First-principles data

At the LDA level, NbW₂S₂Se₄ (P3m1, No. 156) shows a density of states within about 0.2 eV of the Fermi energy of 0.358 states/eV per atom. At the r2SCAN level, Ti4InPbN2 (P-6m2) (-2.4% biaxial strain in the (0001) plane) shows a density of states within about 0.2 eV of the Fermi energy of 0.623 states/eV per atom, a strain energy per atom of 8.969 meV per atom and a direction-averaged in-plane stress σ_ip (positive for tension) of -2.761 GPa. At the r2SCAN level, HfCu₆Sb (P4/mmm, No. 123) (in the HfNi₆Sb lattice) shows a density of states within about 0.2 eV of the Fermi energy of 0.378 states/eV per atom. According to r2SCAN, LiMoPO (Pmma, No. 51) (biaxial ε_∥ = +2.4%, (100) plane) has a density of states within about 0.2 eV of the Fermi energy of 0.612 states/eV per atom, a strain energy per atom of 7.526 meV per atom and a direction-averaged in-plane stress σ_ip (positive for tension) of 3.602 GPa.